Compound & Space group & Theory & Result \\
\hline
rocksalt scandium(II) oxide & - & r²SCAN & bulk modulus 193 GPa \\
monoclinic BaInSe2 & P2_1/c & r2SCAN+rVV10 & D(EF) 0.12 per eV per atom \\